DFT results

Crystal & Case & Theory & Mean nearest-neighbour (NN) spacing [angstrom] & Distance between the top and bottom atomic planes of the slab [angstrom] & Shortest interatomic distance [angstrom] \\
\hline
NaCl-type ScP(001) surface & 5.3 Å film & GGA-PBEsol & 2.601 & 2.809 & 2.601 \\